Calculated properties

HSE06 predicts that manganese(II) iodide (MnI2) in P-3m1 (remark: in its own antiferromagnetic order) has a magnetic moment per atom of 0.0 μ_B/atom.

HSE06, corrected for spin-orbit coupling gives AgVO2(IO3)2 in Pccn a computed minimum direct energy gap of 2.98 eV.